[r2SCAN meta-GGA] Si: silicon with 2 O and 2 P added, and 2 Si removed, in charge state +1, structure 06bcbe: energy from the start = -2.70 eV
[r2SCAN meta-GGA] hexagonal Ir6Sn3Ge2B2 (P-62m): density = 13.49 g/cm³, cohesive energy = 5.77 eV/atom, states at Fermi level = 0.302 per eV per atom
[r2SCAN+rVV10] orthorhombic GdOI (Pmmn): largest atomic moment = 6.85 μB, magnetisation = 0.00 T, lead of parallel spins over the best other order = -5 meV per magnetic atom
[r2SCAN meta-GGA] orthorhombic PaSi (Cmcm): magnetic moment = 0.00 μB per atom
[r2SCAN] Si, doped with 10^20 cm⁻³ B, grown at 900 °C with 10^−2.5 bar of hydrogen, annealed at 400 °C (remark: an upper limit): log10 of the compensating charge per cm³ = 12
[DFT (PBE)] Mo Σ5(210) with B: work of separation = 5.02 J/m², embrittling potency = -1.06 eV per solute, segregation energy of the least bound solute = -3.77 eV, boundary expansion = 0.457 Å
[r2SCAN meta-GGA] rhombohedral Mg2IrH7 (R-3m): volume = 8.7 Å³ per atom
[r2SCAN meta-GGA] GdPd2Al3 (P6/mmm) (remark: the magnetic order is undecided): largest atomic moment = 7.11 μB, magnetisation = 0.00 T, size of the spin polarisation at Fermi level = 0.0 %, lead of parallel spins over the best other order = -4 meV per magnetic atom
[PBE-D3] zeolitic SiO2 (framework type ITW, 1 bridging CF2 units): static permittivity = 3.47, binding of H2O = 38.2 kJ/mol, density = 1.92 g/cm³
[DFT (PBE)] L12 Pd3Pb: computed band gap = 0.00 eV
[DFT (PBE)] tetragonal PaAs2(001) surface (P4/nmm): work function = 4.46 eV
[r2SCAN meta-GGA] orthorhombic RbPbBiF6 (Cmcm): formation energy = -2.68 eV per atom
[r2SCAN+rVV10] spinel Y2CdS4 (Fd-3m): magnetic moment = 0.00 μB per atom
[HSE06 hybrid DFT] triclinic Hf2IBr6 (P-1): computed least direct gap = 1.20 eV
[r2SCAN+rVV10] MgSiI4 (P2/c): magnetic moment = 0.00 μB per atom
[optB86b-vdW] rhombohedral Sc2CI2 (R-3m): volume = 22.9 Å³ per atom